First-principles data

Within HISS, a Mn_Ge center in germanium (spin-polarized, total moment 4 μB at charge state -1 and 5 μB at charge state -2) (remark: such values missed their lab check) is found to have a vertical photoluminescence energy for electron capture at charge -1 of 0.53 eV, a vertical excitation energy from the defect level to the CBM, initial charge state -2 of 0.68 eV, a vertical PL energy, valence band hole captured by the defect at q = -2 of 0.38 eV and a vertical optical ionization energy, hole to the valence band, initial charge state -1 of 0.53 eV. Within ωB97X-D3(BJ), the encounter complex in the gas-phase protolytic reaction of SnCl2 with N2H4 yielding Sn(NH2NH)Cl and HCl (spin multiplicity 1) is found to have an interatomic distance R(Sn-Cl) for the bond cleaved during the reaction of 2.41 Å, a MBO of the Sn–Cl bond that breaks in the reaction of 0.83, an interatomic distance R(H-N) for the bond cleaved during the reaction of 1.02 Å, a MBO of the H–N bond that breaks in the reaction of 0.98, a d(Sn–N) for the bond formed by the reaction of 2.35 Å and a Sn–N Mayer BO (bond made in the reaction) of 0.40. the reaction WH2Cl2(g) + e⁻ → WHCl2⁺(g) + H⁻(g) + e⁻ was studied in r2SCAN-D4//ωB97X-D3(BJ) (remark: not checked against measurements), where its reaction threshold energy from thermochemistry at 0 K equals 10.29 eV. gaseous ZrF4(NCMe) (name: (acetonitrile)tetrafluorozirconium) was studied in binary-encounter-Bethe (BEB) theory on Hartree-Fock orbitals with an ωB97M-V threshold (remark: not checked against measurements; its ionization threshold is unsure; Hartree-Fock's electronic state may differ from DFT's), where its total EI cross section (15 eV) equals 0.194 Å², its total EI cross section (20 eV) equals 1.73 Å², its total EI cross section (30 eV) equals 5.70 Å², its total EI cross section (50 eV) equals 9.89 Å², its total EI cross section (70 eV) equals 11.6 Å² and its total EI cross section (100 eV) equals 12.4 Å².